Calculated properties

[r²SCAN] MgCr3N4(1 0 0) surface (space group Pm-3m): surface energy = 1.44 J/m2
[r²SCAN] Sr2CuInO4 (space group P21/c): formation energy = -2.13 eV/atom